Simulation summary

out-diffusion of nitrogen at the (101̄0) face of ruthenium, least strongly bound atom of the N adlayer (4.3 nm⁻², 3 per cell), from its lowest-energy site within 2.15 Å below the surface to its lowest-energy adsorption site, other adatoms remaining on the surface
functional: r²SCAN+rVV10 + harmonic transition-state theory on rescaled rev-vdW-DF2 geometries and vibrations
remark: not checked against measurements
lg(k/s⁻¹) at 200 °C: 12.3
lg(k/s⁻¹) at 300 °C: 12.4
lg(k/s⁻¹) at 400 °C: 12.5

outward C diffusion step at the TiSi(210) surface terminated by Si and Ti, axes b < c < a, 1.0 C atoms/nm², from its most stable site 2.15 to 4.3 Å deep to that up to 2.15 Å deep
functional: RPBE + harmonic transition-state theory on rescaled rev-vdW-DF2 geometries and vibrations
remark: not checked against measurements
lg(k/s⁻¹) at 200 °C: -1.4
lg(k/s⁻¹) at 300 °C: 1.1
lg(k/s⁻¹) at 400 °C: 2.9